Calculated properties

| Compound | Symmetry | Case | Functional | Energy relative to the unstrained cell [meV/atom] | Mean in-plane stress, positive in tension [GPa] |
|---|---|---|---|---|---|
| CeNi2P2 | I4/mmm | -0.8% biaxial strain in the (100) plane | DFT-r2SCAN | 1.761 | -2.412 |
| Zn5Hg3S5Se3 | P3m1 | -0.5% biaxial strain in the (0001) plane | Stillinger-Weber (force field) | 0.404 | -0.570 |